TaW4Nb in Cmm2 by PBEsol => mean atomic volume 16.2 Å3/atom
ZrTiAg in P4/mmm, on the lattice of ZrTiCu by r2SCAN => average distance from each atom to its closest neighbor 2.808 angstrom, average distance from the Ag site to its first coordination shell 2.879 angstrom
CdKCs2F6 in C2/m, #12 by r2SCAN (remark: doubtful) => N(E) within ~0.2 eV of E_F 0.929 states/eV per atom, isotropic shear modulus μ (Hill approximation) 14.84 GPa, isotropic Young's modulus in the Voigt–Reuss–Hill (VRH) scheme 38.99 GPa, Poisson's ratio (Hill) 0.314, polycrystalline P-wave velocity 3.522 km/s, transverse sound velocity v_t of the polycrystalline aggregate 1.836 km/s
AuIn3P4 in I-42m, #121 by PET-OMAD-S (machine-learned potential) => formation enthalpy -0.02 eV atom⁻¹
Hg2Cd3MgS6 in P3m1, #156, under uniaxial strain of +0.8% in the [11-20] direction by GLLB-SC => calculated band gap E_g 1.28 eV
AlCoRu in Cmcm, #63 by PBEsol (remark: without LO-TO splitting) => highest-frequency Γ mode without LO–TO splitting 416 cm-1
NaLaOSe in P4/nmm, #129 by SevenNet-l3i5 (machine-learned potential) (remark: without LO-TO splitting) => highest-frequency Γ mode without LO–TO splitting 463 cm-1
Tl2VF4 in I4/mmm, #139 by AM05+U => maximum spin magnetic moment on a single atom 2.705 Bohr magnetons
Pd4GeSi in P4mm, on the lattice of Ni4GeSi by r²SCAN+rVV10 => N(E) within ~0.2 eV of E_F 0.107 states/eV per atom
AlAuNb in I4mm, #107 by r²SCAN-L => calculated band gap E_g 0.00 eV
bcc Ba, ε_biax = +1.5% in the (001) plane by r2SCAN => N(E) within ~0.2 eV of E_F 1.274 states/eV per atom, ⟨v_F⟩ 3.809 10⁵ m/s, Drude plasma energy ħω_p averaged over directions 2.825 eV, ħω_p,ab 2.846 eV, Drude plasma frequency for light polarized along c 2.782 eV, orientationally averaged ρλ figure of merit 26.38 10⁻¹⁶ Ω m²
TiZrS6 in Pm, #6 by rVV10 (remark: without LO-TO splitting) => highest-frequency Γ mode without LO–TO splitting 534 cm-1